| Crystal | Symmetry | System | Method | Result |
|---|---|---|---|---|
| trigonal In3 Pd2 | P3̄m1 | -1.6% equibiaxial strain in (0001) | PET-OMat-S (machine-learned potential) | total energy per atom referenced to zero strain 4.580 meV per atom; average in-plane stress (σxx + σyy)/2 (tensile > 0) -2.253 GPa |
| Cs3KAg2As2 | Pm | - | HLE16 | relative permittivity εr (electronic contribution, averaged over directions) 5.181; orientationally averaged refractive index in the long-wavelength limit 2.276 |
| trigonal Al2 Ba1 O9 Sr2 Zr1 | P3̄m1 | -0.5% equibiaxial strain in (0001) | r²SCAN | unit-cell edge length a 5.547 Å; c 6.879 Å; ρ_calc 5.451 g/cm³; average distance from each atom to its closest neighbor 2.087 Å; min. Zr–1NN distance 2.071 Å; d_max from Zr to its first coordination shell 2.071 Å |
| LaScS2 | R-3m | on the lattice of LaYS2 | r²SCAN | average distance from each atom to its closest neighbor 2.789 Å; average distance from the Sc site to its 6 nearest neighbors 2.717 Å |
| orthorhombic Al1 As1 Cd1 O1 | Pca2₁ | - | HSE06 | maximum phonon frequency at Γ (simulation cell) 684.7 cm^-1 |
| orthorhombic Ta1 Ti1 W2 | Imm2 | - | MACE-MPA-0 (machine-learned potential) | GH 86.59 GPa; Young's modulus E in the Hill approximation 231.0 GPa; VRH Poisson's ratio 0.334; vL (polycrystal) 4.829 km s⁻¹; vt (polycrystal) 2.412 km s⁻¹; ΘD (elastic) 315.6 K |
| C2BiO3 | C2/m | -0.8% biaxial strain in the (100) plane | G0W0+BSE | ground-state direct-exciton binding energy 1.565 eV; refractive index at 589 nm including excitonic effects 2.178 |
| TaV2CN2 | Cm | - | r²SCAN | average distance from the V site to its 6 nearest neighbors 2.121 Å |